Computed values

Within RPBE on r²SCAN geometries, a Na interstitial in WC (space group P-6m2, no. 187) (remark: not checked against measurements) is found to have a dissolution energy of Na, referenced to bulk Na of 11.70 eV. Within HSE06 on r²SCAN geometries, Cd interstitial in hydrogenated amorphous silicon carbonitride (a-SiCN:H, 39 at.% H) (charge state 0, averaged over the lowest-energy site in each cell) (remark: not checked against measurements; the glass is a bond-switching model) is found to have an E_sol (ref. free Cd atom) of 0.12 eV. The bound Cl–vacancy pair, with the vacancy on the Ru site, in RuSi (space group Pm-3m, no. 221) (Cl neighboring 6 Si and 2 Ru, vacancy creation included, reference states: Cl₂(g) for added Cl, elemental ruthenium for removed Ru) was studied in r²SCAN+rVV10 on rescaled r²SCAN geometries (remark: not checked against measurements), where its energy of solution ΔE_sol (ZPE not included) equals 6.24 eV and its energy of solution corrected for zero-point vibrations using r2SCAN frequencies equals 6.26 eV. F trapped at a vacancy of Si in TiSi2 (space group Fddd) (F next to 2 Ti and 1 Si, including the vacancy's formation, F taken from F2 gas, removed Si referred to the pure element) was studied in RPBE on rescaled r²SCAN geometries (remark: not checked against measurements), where its energy of solution ΔE_sol (ZPE not included) equals -0.21 eV and its energy of solution corrected for zero-point vibrations using r2SCAN frequencies equals -0.19 eV. Within RPBE on r²SCAN geometries, an extra Zn atom in amorphous TaC (relaxed from the largest voids, mean over sites) (remark: not checked against measurements; a learned potential made the glass; the glass settled further at some sites) is found to have an E_sol (ref. bulk Zn) of 0.38 eV. Within r²SCAN+rVV10 on rescaled r²SCAN geometries, the bound F–vacancy pair, with the vacancy on the Al site, in AlNi (space group Pm-3m, no. 221) (F with 2 Al neighbors, one Ni vacates its site to form the antisite Ni_Al, incl. vacancy formation, μ_F from F₂(g), μ_Al from pure Al) (remark: not checked against measurements) is found to have an energy of solution ΔE_sol (ZPE not included) of 0.40 eV and an energy of solution corrected for zero-point vibrations using r2SCAN frequencies of 0.41 eV. Within PBEsol on r²SCAN geometries, an Au atom occupying a Ta lattice site in TaSi₂ (space group P6₂22, no. 180) (remark: not checked against measurements) is found to have an Au impurity formation energy, referenced to bulk Au and bulk Ta of 3.57 eV. One He atom in Si₂₂C₂₂O₃₃H₆₆ supercell representing low-k OSG (SiCOH) with one terminal methyl per Si (min.-energy site, 1 cell, d(center–nearest atom) = 2.59 Å in pristine glass, min. contact d(He···H) = 2.67 Å) was studied in rev-vdW-DF2 on r²SCAN+rVV10 geometries (remark: not checked against measurements; the glass is a bond-switching model), where its solution energy E_sol (gas-phase reference, negative = bound) equals -0.04 eV. amorphous SiOₓ (x = 1.5) containing one interstitial Ca atom (q = +1, midgap Fermi level, mean over the most stable site in each supercell) was studied in PBEsol on r²SCAN geometries (remark: not checked against measurements; the glass is a bond-switching model; the glass settled further in some cells), where its E_sol (ref. bulk Ca) equals -0.40 eV and its E_sol (ref. free Ca atom) equals -2.50 eV. Zn interstitial in a-Ta₂N (optimized from starting points in the largest free-volume pockets, avg. over sites) was studied in PBEsol on r²SCAN geometries (remark: not checked against measurements; a learned potential made the glass; the glass settled further at some sites), where its E_sol (ref. bulk Zn) equals -0.09 eV. One Cl2 molecule in amorphous organosilicate dielectric (SiCOH) averaging 0.67 methyl groups per silicon atom (simulated as Si₂₇C₁₈O₄₅H₅₄) (min.-energy site, 1 cell, d(center–nearest atom) = 2.41 Å in pristine glass, min. contact d(Cl···H) = 2.86 Å) was studied in r²SCAN on r²SCAN+rVV10 geometries (remark: not checked against measurements; the glass is a bond-switching model; for the intact gas, which may also react with the glass), where its solution energy E_sol (gas-phase reference, negative = bound) equals -0.06 eV. interstitial Ga in a-SiN:H with 20 at.% H (q = +2, midgap Fermi level, mean over the most stable site in each supercell) was studied in r²SCAN+rVV10 on r²SCAN geometries (remark: not checked against measurements; the glass is a bond-switching model; charge or spin leaves the guest in some cells; the guest binds to a flaw of the glass in some cells), where its E_sol (ref. bulk Ga) equals 3.07 eV and its E_sol (ref. free Ga atom) equals 0.04 eV. an extra Ru atom in amorphous Hf2Si2O5N2 (charge +1, Fermi level at mid-gap, mean over cells' lowest sites) was studied in DD-PBE0 on r²SCAN geometries (remark: not checked against measurements; a learned potential made the glass), where its E_sol (ref. free Ru atom) equals -3.07 eV. Within r²SCAN+rVV10 on r²SCAN geometries, Cu interstitial in a-Al₂SiO₅ (q = -1, midgap Fermi level, mean over the most stable site in each supercell) (remark: not checked against measurements; a learned potential made the glass) is found to have an E_sol (ref. bulk Cu) of 3.29 eV and an E_sol (ref. free Cu atom) of -0.85 eV. Cu interstitial in a-Ru₇₀Ta₃₀ (optimized from starting points in the largest free-volume pockets, avg. over sites) was studied in PBEsol on r²SCAN geometries (remark: not checked against measurements; a learned potential made the glass), where its E_sol (ref. bulk Cu) equals 0.32 eV and its formation energy of the saddle-point configuration of the lowest-barrier hop, with μ_Cu = E(bulk Cu) equals 1.76 eV. A B interstitial in TiN (space group Fm-3m, no. 225) (ground-state site, B source: B₂H₆, by-product: H₂) was studied in r²SCAN+rVV10 on rescaled r²SCAN geometries (remark: not checked against measurements), where its energy of solution ΔE_sol (ZPE not included) equals 5.44 eV and its energy of solution corrected for zero-point vibrations using r2SCAN frequencies equals 5.15 eV. A Ru atom occupying a W lattice site in WN (space group Pm-3m, no. 221) (element-rich limits at μ_i = μ_i(pure element) or where a vacancy formation energy reaches zero, other compounds neglected) was studied in r2SCAN (remark: not checked against measurements), where its solution energy of Ru under W-rich conditions, relative to bulk Ru equals 1.39 eV and its solution energy of Ru under N-rich conditions, relative to bulk Ru equals 0.43 eV. one additional K atom in an sp²-bonded amorphous BN network (q = +1, midgap Fermi level, mean over the most stable site in each supercell) was studied in r²SCAN+rVV10 on r²SCAN geometries (remark: not checked against measurements; the glass is a bond-switching model; the guest binds to a flaw of the glass in some cells; the glass settled further in some cells), where its E_sol (ref. bulk K) equals -2.26 eV and its E_sol (ref. free K atom) equals -3.18 eV. a single Mg interstitial in silicon-rich amorphous SiN:H with 13% H content (q = +2, midgap Fermi level, mean over the most stable site in each supercell) was studied in PBEsol on r²SCAN geometries (remark: not checked against measurements; the glass is a bond-switching model), where its E_sol (ref. bulk Mg) equals 0.58 eV and its E_sol (ref. free Mg atom) equals -1.13 eV. Within PBEsol on r²SCAN geometries, Ag on Ta's site in Ta4N5 (space group I4/m) (remark: not checked against measurements) is found to have an Ag impurity formation energy, referenced to bulk Ag and bulk Ta of 5.58 eV. One CH4 molecule in low-density amorphous SiO₂ network (min.-energy site, 1 cell, d(center–nearest atom) = 3.25 Å in pristine glass, min. contact d(H···O) = 2.67 Å) was studied in rev-vdW-DF2 on r²SCAN+rVV10 geometries (remark: not checked against measurements; the glass is a bond-switching model), where its solution energy E_sol (gas-phase reference, negative = bound) equals -0.24 eV. Within PBEsol on rescaled r²SCAN geometries, interstitial P in IrAl (space group Pm-3m) (most stable site, P next to 2 Al and 4 Ir, P taken from PH3 with release of H2) (remark: not checked against measurements; the real crystal is probably full of vacancies, unlike this ideal one; the small cell strains the interstitial, raising its energy) is found to have an energy of solution ΔE_sol (ZPE not included) of 6.33 eV and an energy of solution corrected for zero-point vibrations using r2SCAN frequencies of 6.18 eV. Within RPBE on rescaled r²SCAN geometries, vacancy-trapped fluorine in Cu (space group Fm-3m, no. 225) (F adjacent to 12 Cu, relative to the vacancy-free host and F₂ gas) (remark: not checked against measurements; it has a very soft mode at the vacancy, so its vibrations are rough) is found to have an energy of solution corrected for zero-point vibrations using r2SCAN frequencies of -0.51 eV. Ag interstitial in a-Na₂Si₂O₅ (q = -1, midgap Fermi level, mean over the most stable site in each supercell) was studied in HSE06 on r²SCAN geometries (remark: not checked against measurements; a learned potential made the glass), where its E_sol (ref. free Ag atom) equals 1.77 eV. Within HSE06 on r²SCAN geometries, an extra Ba atom in OSG (SiCOH) in which one quarter of the bridges are CH₂ (q = +1, midgap Fermi level, mean over the most stable site in each supercell) (remark: not checked against measurements; the glass is a bond-switching model) is found to have an E_sol (ref. free Ba atom) of -2.20 eV. Fe on Al's site in TiAl3 (space group I4/mmm) (the lowest of the inequivalent sites, rich limits set by the pure elements or spontaneous vacancies, ignoring other compounds) was studied in PBEsol on r²SCAN geometries (remark: not checked against measurements), where its solution energy of Fe under Ti-rich conditions, relative to bulk Fe equals 0.75 eV and its solution energy of Fe under Al-rich conditions, relative to bulk Fe equals 1.29 eV. Within DD-PBE0 on r²SCAN geometries, an extra Co atom in amorphous CaMgSi2O6 (charge +2, Fermi level at mid-gap, mean over cells' lowest sites) (remark: not checked against measurements; a learned potential made the glass) is found to have an E_sol (ref. free Co atom) of -4.17 eV. One H2O molecule in HfSiO₄ with an amorphous structure (min.-energy site, 1 cell, d(center–nearest atom) = 2.52 Å in pristine glass, min. contact d(H···O) = 2.16 Å) was studied in r²SCAN+rVV10 (remark: not checked against measurements; a learned potential made the glass; for the intact gas, which may also react with the glass), where its solution energy E_sol (gas-phase reference, negative = bound) equals -1.40 eV and its ZPE correction to the solution energy equals 0.10 eV. Within optB86b-vdW on r²SCAN geometries, a Si atom occupying a Ti lattice site in TiC (space group Fm-3m, no. 225) (element-rich limits at μ_i = μ_i(pure element) or where a vacancy formation energy reaches zero, other compounds neglected) (remark: not checked against measurements) is found to have a solution energy of Si under Ti-rich conditions, relative to bulk Si of 3.24 eV and a solution energy of Si under C-rich conditions, relative to bulk Si of 2.38 eV. an additional Bi atom in F-doped silica glass (SiOF) with 7% F (charge state 0, averaged over the lowest-energy site in each cell) was studied in r2SCAN (remark: not checked against measurements; the glass is a bond-switching model), where its E_sol (ref. bulk Bi) equals 2.44 eV and its E_sol (ref. free Bi atom) equals 0.16 eV. Vacancy-trapped boron in Al (space group Fm-3m, no. 225) (relative to the vacancy-free host, B adjacent to 5 Al, B₂H₆ as B source and H₂ as by-product) was studied in r2SCAN (remark: not checked against measurements), where its energy of solution ΔE_sol (ZPE not included) equals 2.25 eV and its dissolution energy including zero-point vibrational energy equals 1.90 eV. A Mo atom occupying a Ti lattice site in TiB₂ (space group P6/mmm, no. 191) (element-rich limits at μ_i = μ_i(pure element) or where a vacancy formation energy reaches zero, other compounds neglected) was studied in RPBE on r²SCAN geometries (remark: not checked against measurements; may not be converged with the cell's size), where its solution energy of Mo under Ti-rich conditions, relative to bulk Mo equals 1.77 eV and its solution energy of Mo under B-rich conditions, relative to bulk Mo equals -1.33 eV.